First-principles data

[RPBE] interstitial F at the Σ7 (321)[-111] symmetric tilt grain boundary in CsCl-type NiAl, 1 solute atom per 0.92 nm² (remark: not checked against measurements): Rice-Wang change in the work of separation per solute atom (negative if embrittling) (solute at its most stable site on either fracture surface) = -2.71 eV
[DFT-PBEsol] S substituting for Al at the Σ3 (111)[1-10] symmetric tilt grain boundary in RuAl with the CsCl structure, 1 solute atom per 0.62 nm² (remark: not checked against measurements; the fracture surfaces are metastable): Rice-Wang change in the work of separation per solute atom (negative if embrittling) (solute at its most stable site on either fracture surface) = -1.80 eV
[RPBE] S substituting for Co at the coincidence interface of Si-terminated CoSi2(111) with Ti(0001), one solute atom per 0.86 nm², with Ti strained -2.2% and -2.2% to fit a 7:12 surface-cell match at 10.9° rotation (remark: the same calculation in r2SCAN missed its lab check; an idealized interface, with no sites tried inside the Ti; the partner has distorted; the fracture surfaces are metastable; a lower, rearranged form isn't counted; the interface was relaxed in a higher electronic state; the conductor would break within itself first): Rice-Wang change in the work of separation per solute atom (negative if embrittling) (solute on the CoSi2 fracture surface) = -1.95 eV
[RPBE] S replacing Si at the coincidence-lattice interface between Ru(0001) and Si-terminated CoSi2(111), one solute atom per 0.86 nm², with Ru strained 2% and 2% to fit a 7:13 surface-cell match at 5.2° rotation (remark: the same calculation in r2SCAN missed its lab check; an idealized interface, with no sites tried inside the Ru; the conductor would break within itself first): Rice-Wang change in the work of separation per solute atom (negative if embrittling) (solute on the CoSi2 fracture surface) = -1.42 eV
[DFT-r2SCAN] Mg at the (11-21)[1-100] symmetric tilt grain boundary in hcp Ru, one solute atom per 0.84 nm² (remark: only its sign was checked against measurements; the host has moments that may be an artifact): Rice-Wang change in the work of separation per solute atom (negative if embrittling) (solute left where the cleavage finds it) = -1.18 eV, change in the work of separation per area (solute left where the cleavage finds it) = -0.23 J/m²
[DFT-r2SCAN] sigma-5 (210)[001] symmetric tilt grain boundary in fcc Cu with In impurity, 1 solute atom per 0.86 nm² (remark: only its sign was checked against measurements): Rice-Wang change in the work of separation per solute atom (negative if embrittling) (solute at its most stable site on either fracture surface) = -0.50 eV, change in the work of separation per area (solute at its most stable site on either fracture surface) = -0.09 J/m²
[DFT-r2SCAN] S substituting for Ni at the Σ5 (210)[001] symmetric tilt grain boundary in fluorite NiSi2, one solute atom per 1.30 nm² (remark: not checked against measurements; the cut leaves faces that lie above the crystal's plain ones): Rice-Wang change in the work of separation per solute atom (negative if embrittling) (solute left where the cleavage finds it) = -1.39 eV, change in the work of separation per area (solute left where the cleavage finds it) = -0.17 J/m², free-surface segregation energy from a substitutional site in bulk NiSi2 (negative if bound) (solute left where the cleavage finds it) = -4.21 eV
[DFT-PBEsol] interstitial oxygen at the coincidence boundary between B20-type CoSi(001) and the Ti-terminated TiN(111) surface, 1 solute per 1.15 nm², 6:15 surface unit cell match, twist angle 0°, TiN strain 1.5% and -2.4% (remark: the same calculation in r2SCAN missed its lab check; an idealized interface, with no sites tried inside the TiN; the interface was relaxed in a higher electronic state; the conductor would break within itself first): Rice-Wang change in the work of separation per solute atom (negative if embrittling) (solute on the CoSi fracture surface) = -0.04 eV
[RPBE] Si at the coincidence interface of Cu(111) with N-terminated TiN(111), one solute atom per 0.66 nm², matched at 4:3 surface cells, rotated by 30°, TiN strained by -2.4% and -2.4% (remark: the same calculation in r2SCAN missed its lab check; an idealized interface, with no sites tried inside the TiN): Rice-Wang change in the work of separation per solute atom (negative if embrittling) (solute on the TiN fracture surface) = -0.92 eV
[DFT-r2SCAN] Cl at the Σ3 (111)[1-10] symmetric tilt grain boundary in fcc Ir, one solute atom per 0.77 nm² (remark: only its sign was checked against measurements): Rice-Wang change in the work of separation per solute atom (negative if embrittling) (solute at its most stable site on either fracture surface) = -6.08 eV, change in the work of separation per area (solute at its most stable site on either fracture surface) = -1.27 J/m²
[RPBE] O at the coincidence interface of Mo(001) with TiN(001), one solute atom per 0.79 nm², matched at 8:9 surface cells, rotated by 45°, TiN strained by -0.7% and -0.7% (remark: the same calculation in r2SCAN missed its lab check; an idealized interface, with no sites tried inside the TiN): Rice-Wang change in the work of separation per solute atom (negative if embrittling) (solute on the Mo fracture surface) = -1.77 eV
[RPBE] S substituting for Co at the Σ9 (221)[1-10] symmetric tilt grain boundary in fluorite CoSi2, one solute atom per 1.27 nm² (remark: not checked against measurements): Rice-Wang change in the work of separation per solute atom (negative if embrittling) (solute at its most stable site on either fracture surface) = -2.38 eV